Computed values

- Mg2GeO4 in Fddd, (001) slab, film thickness 10.8 Å: HISS ionization potential 8.48 eV
- Sn2AlHf5 in C2/c: HISS density of states within about 0.4 eV of the Fermi energy 0.586 states/eV per atom
- Cu2BaP2 in P4/nmm, neutral H interstitial (H(i)), 30-site supercell, all Δμ = 0 relative to the elemental phases: optPBE-vdW (remark: doubtful: it includes the strain energy of another functional's geometry) defect formation energy 0.33 eV
- Mg3Y2 in P4/mmm, neutral Y vacancy (8-fold site), 40-atom cell: GGA-PBEsol density of states within about 0.4 eV of the Fermi energy 0.865 states/eV per atom